Computed values

crystal  case  method  remark  result
O at the coincidence interface of Rh(111) with O-terminated α-quartz SiO2(0001)  area per solute 0.81 nm², supercell with 13:4 surface cells, rotation angle 13.9°, in-plane strains in SiO₂ of -1.5% and -1.5%  DFT (r2SCAN)  not checked against measurements; an idealized interface, with no sites tried inside the SiO2; the host has moments that may be an artifact; the fracture surfaces are metastable; the bare oxygen-rich face may have a lower form  bulk-to-free-surface segregation energy of an interstitial solute in rhodium, onto the Rh fracture surface (negative ⇒ segregation favoured) -3.18 eV
B at the Rh/TiN coincidence phase boundary with (111) planes facing each other and Ti-terminated TiN  area per solute 1.00 nm², supercell with 16:13 surface cells, rotation angle 13.9°, in-plane strains in TiN of -0.4% and -0.4%  DFT (r2SCAN)  not checked against measurements; an idealized interface, with no sites tried inside the TiN; the conductor would break within itself first  bulk-to-free-surface segregation energy of an interstitial solute in rhodium, onto the Rh fracture surface (negative ⇒ segregation favoured) -0.33 eV
C at the coincidence boundary between Rh (111) and Ti (0001)  solute coverage 1 atom per 1.00 nm², 16:13 coincidence cell, 13.9° rotation, Ti strained 1.6% and 1.6%  DFT (r2SCAN)  not checked against measurements; an idealized interface, with no sites tried inside the Ti; a lower structure may exist; the conductor would break within itself first  free-surface segregation energy from an interstitial site in bulk Rh (negative if bound) (solute on the Ti fracture surface) -1.66 eV
H-segregated Rh(111)/wz-AlN(0001̄) coincidence interface, N-terminated  area per solute 0.75 nm², supercell with 4:3 surface cells, rotation angle 30°, in-plane strains in AlN of -0.1% and -0.1%  DFT (r2SCAN)  not checked against measurements; an idealized interface, with no sites tried inside the AlN  bulk-to-free-surface segregation energy of an interstitial solute in rhodium, onto the Rh fracture surface (negative ⇒ segregation favoured) -0.86 eV
H atom at the coherent Rh/Ru interface with Rh(111) ∥ Ru(0001)  solute coverage 1 atom per 0.75 nm², 1:1 coincidence cell, 0° rotation, Ru strained -0.6% and -0.6%  DFT (r2SCAN)  not checked against measurements; an idealized interface, with no sites tried inside the Ru; the host has moments that may be an artifact; the conductor would break within itself first  bulk-to-free-surface segregation energy of an interstitial solute in rhodium, onto the Rh fracture surface (negative ⇒ segregation favoured) -0.87 eV
H at the coincidence interface between Rh(111) and bilayer graphene  interfacial area of 0.81 nm² per solute, 13:16 surface-cell matching, rotated 13.9°, strains of -1.6% and -1.6% applied to the graphene  r²SCAN+rVV10  not checked against measurements; an idealized interface, with no sites tried inside the graphene; the host has moments that may be an artifact  bulk-to-free-surface segregation energy of an interstitial solute in rhodium, onto the Rh fracture surface (negative ⇒ segregation favoured) -0.87 eV
B at the Σ5 symmetric tilt grain boundary on the (210) plane with [001] tilt axis in fcc Rh  one impurity atom per 0.81 nm²  DFT (r2SCAN)  not checked against measurements; the host has moments that may be an artifact  E_seg^FS of an interstitial solute from bulk Rh, solute kept at its as-cleaved position (negative = bound) -0.77 eV
N at the coincidence interface of Rh(111) with β-Si3N4(0001)  one solute atom per 1.56 nm², matched at 25:3 surface cells, rotated by 30°, Si3N4 strained by 2% and 2%  DFT (r2SCAN)  not checked against measurements; an idealized interface, with no sites tried inside the Si3N4; the host has moments that may be an artifact; may not be fully relaxed; includes a transfer of charge that parted faces wouldn't have  ΔE_FS of an interstitial solute, bulk Rh site to Si₃N₄ fracture surface (negative if bound) -0.12 eV